Calculated properties

With transition-state theory on r2SCAN+rVV10, we obtain for the reaction O-H* + HfCl4 → O-HfCl3* + HCl at a full inhibitor layer of (dimethylamino)trimethylsilane (bound by SiMe3(NMe2) + H* → SiC3H9* + C2H7N; 3.1 per nm²) on hydroxylated monoclinic HfO2(-111) slab with a terminal OH density of 2.3 nm⁻² and a bridging OH density of 2.3 nm⁻² (lateral cell area 1.31 nm², under 10 Pa of gas) (remark: not checked against measurements; a higher saddle may lie on the way; an unconfirmed saddle; other bonds change too; with estimated vibrations) a log10 of the net rate per site in s⁻¹ at 150 °C, ignoring competing reactions of -31.7, a log10 of the net rate per site in s⁻¹ at 250 °C, ignoring competing reactions of -25.9 and a log10 of the net rate per site in s⁻¹ at 350 °C, ignoring competing reactions of -22.0.
With transition-state theory on optB88-vdW//r2SCAN+rVV10, we obtain for the reaction Ru(cymene)(chd) → Ru(cymene)* + chd* (Ru(cymene)(chd) = (1,3-cyclohexadiene)(p-cymene)ruthenium) at a full inhibitor layer of bis(dimethylamino)dimethylsilane (bound by SiMe2(NMe2)2 → SiC4H12N* + C2H6N*; 1.1 per nm²) on bare TiN(100) (1.78 nm² cell, gas at 10 Pa) (remark: not checked against measurements; a by-product's leaving isn't counted; a spectator ligand has slipped on or left its metal; an unconfirmed saddle; other bonds change too; the product can fall back, so it assumes a further step that takes 1 s; with estimated vibrations) a log10 of the net rate per site in s⁻¹ at 150 °C, ignoring competing reactions of -17.2, a log10 of the net rate per site in s⁻¹ at 250 °C, ignoring competing reactions of -14.4 and a log10 of the net rate per site in s⁻¹ at 350 °C, ignoring competing reactions of -13.3.
With transition-state theory on r2SCAN+rVV10, we obtain for the reaction [C2H6N]* + Ru(tmm)(CO)3 → [C2H6N]Ru(tmm)(CO)2* + CO (Ru(tmm)(CO)3 = tricarbonyl(trimethylenemethane)ruthenium) at a full inhibitor layer of (dimethylamino)trimethylsilane (bound by SiMe3(NMe2) → SiC3H9* + C2H6N*; 0.7 per nm²) on a-SiO2 in the dried state (surface concentration of free OH: 1.4/nm²) with Si sites that are strained and exposed (lateral cell area 1.45 nm², under 10 Pa of gas) (remark: not checked against measurements; an unconfirmed saddle; one patch of a glass that a learned potential made; the slab has a lower form; with estimated vibrations) a log10 of the net rate per site in s⁻¹ at 150 °C, ignoring competing reactions of -19.9, a log10 of the net rate per site in s⁻¹ at 250 °C, ignoring competing reactions of -16.3 and a log10 of the net rate per site in s⁻¹ at 350 °C, ignoring competing reactions of -13.8.
Calculations on the reaction Ru(EtCp)(NC4H4) → C11H12NRu* + H* (by C-H scission; Ru(EtCp)(NC4H4) = (ethylcyclopentadienyl)(pyrrolyl)ruthenium) at a full inhibitor layer of butanethiol (bound by BuSH → C4H9S* + ½ H2; 6.1 per nm²) on bare copper(111) (lateral cell area 1.48 nm², under 10 Pa of gas) with transition-state theory on r2SCAN+rVV10 (remark: not checked against measurements; a surface atom is drawn up, over an unknown barrier; from a constrained structure, not a true saddle; the final products' energy is unknown; with estimated vibrations) yield a log10 of the net rate per site in s⁻¹ at 150 °C, ignoring competing reactions of -51.7, a log10 of the net rate per site in s⁻¹ at 250 °C, ignoring competing reactions of -41.9 and a log10 of the net rate per site in s⁻¹ at 350 °C, ignoring competing reactions of -35.2.
With transition-state theory on r2SCAN+rVV10, we obtain for the reaction Ru(tmm)(CO)3 → Ru(tmm)(CO)2* + CO* (Ru(tmm)(CO)3 = tricarbonyl(trimethylenemethane)ruthenium) at a full inhibitor layer of acetone (bound by acetone → C3H5O* + ½ H2; 4.4 per nm²) on bare ruthenium(0001) (lateral cell area 1.57 nm², under 10 Pa of gas) (remark: not checked against measurements; from a constrained structure, not a true saddle; the inhibitors move aside, over an unknown barrier; the top may be a constrained point on the way into the layer; with estimated vibrations) a log10 of the net rate per site in s⁻¹ at 150 °C, ignoring competing reactions of 2.2, a log10 of the net rate per site in s⁻¹ at 250 °C, ignoring competing reactions of 1.6 and a log10 of the net rate per site in s⁻¹ at 350 °C, ignoring competing reactions of 1.3.